* monoclinic CsRbIn₂Br₄ [No. 5]: MACE-MPA-0 (machine-learned potential) (remark: doubtful: it relaxed to a cell whose proportions differ from the given one's by over 8%) compression modulus 9 GPa
* CaSb [P63/mmc], neutral Sb vacancy, 32-atom cell, Sb-rich: WC (remark: doubtful) defect formation enthalpy ΔHf 0.95 eV
* CoBiAsO5 [P-1], neutral Li interstitial, 32-atom cell: GGA-PBEsol M_tot per cell 11 μB, largest on-site spin moment 2.409 μB
* ScIn2Hf4N7 [C2/m], neutral N vacancy (next to 6 Hf), 28-atom cell, from the pure elements: HSE (remark: doubtful: it includes the strain energy of another functional's geometry) defect formation enthalpy ΔHf 4.57 eV
* monoclinic SbS₂ [No. 12], 2D sheet, 2 layers: r²SCAN+rVV10 cleavage energy Ecl 0.40 J/m^2
* Lu2ZnO4 [C2/m], Cd substituting for Zn, 1 in 4: HSE cell length a 13.32 Å, length of lattice vector b 3.465 Å, c 9.772 Å, mean distance between the dopant and its 2 nearest neighbours 2.007 Å, atomic volume change ΔΩ/Ω0 1.100 %
* monoclinic MgSnSi₂O₇ [No. 5]: r²SCAN cell length a 6.489 Å, length of lattice vector b 8.375 Å, c 4.686 Å
* hexagonal Sc₄GaC₂Bi(11-20) surface [No. 187], 6.7 Å film: PET-OMat-S (machine-learned potential) surface energy per unit area 1.08 J/m^2
* tetragonal MgSc₂Co [No. 123], Hf replacing Sc, 1 in 16: HSE (remark: doubtful: it includes the strain energy of another functional's geometry) substitution energy 0.32 eV
* tetragonal lithium thioantimonate (Li₃SbS₄) [No. 121], P replacing Sb, 1 in 8: r²SCAN cell length a 5.641 Å, c 10.82 Å, mean distance between the dopant and its 4 nearest neighbours 2.059 Å, atomic volume change ΔΩ/Ω0 -1.289 %
* monoclinic CaYO₄(010) surface [No. 8], 7.5 Å film: MACE-MPA-0 (machine-learned potential) surface energy per unit area 0.79 J/m^2
* orthorhombic SrMgPd [No. 62]: r²SCAN computed bandgap 0.00 eV
* tetragonal BaCrS₂ [No. 129]: TASK magnetic moment 1.00 μB/atom
* tetragonal Co₂ZrGe₂(100) surface [No. 139], 3.8 Å film: r²SCAN surface energy per unit area 1.96 J/m^2
* cubic potassium hexahydridosilicate (K₂SiH₆) [No. 225]: B1WC computed maximum bandgap in the neighbourhood of the Fermi energy 2.976 eV, computed HOMO-LUMO gap 2.976 eV
* tetragonal SnTiO₃ [No. 99]: MACE-MPA-0 (machine-learned potential) (remark: doubtful: it relaxed to a cell whose proportions differ from the given one's by over 8%) volume 14.7 Å³/atom
* monoclinic MgCu₂SiSSe₃ [No. 8]: PBEsol+D3 average electron effective mass 0.16 m₀
* monoclinic Ba₃Pt₇B₂ [No. 12], C replacing B, 1 in 6: SevenNet-0 (machine-learned potential) substitution energy 1.75 eV
* Hf2Co3Ge, (10-10) film, about 9 Å thick (on the ordered crystal's own axes), with Ni for the outermost Co: HISS near-Fermi-level density of states (DOS, window half-width ≈ 0.2 eV) 0.595 states/eV per atom
* monoclinic Nb₂TiSe₆ [No. 12]: rVV10 formation energy -0.88 eV atom⁻¹
* tetragonal MoPt₂Cu(110) surface [No. 123], 3.9 Å film: SOGGA computed bandgap 0.00 eV
* Mg7Au [Fm-3m], neutral O interstitial, 64-atom cell: r²SCAN (remark: doubtful) near-Fermi-level density of states (DOS, window half-width ≈ 0.4 eV) 0.424 states/eV per atom
* cubic La₅Ru₃Al₂ [No. 199], Fe replacing Ru, 1 in 12: r²SCAN+rVV10 (remark: doubtful: it includes the strain energy of another functional's geometry) substitution energy 1.61 eV
* monoclinic SnPt₂SSe₅ [No. 8]: HSE03 computed bandgap 0.90 eV